GGA-PBEsol run on CaYZn2Ge2 (space group P-3m1) (remark: without LO-TO splitting) finished: highest-frequency Γ mode without LO–TO splitting = 258 1/cm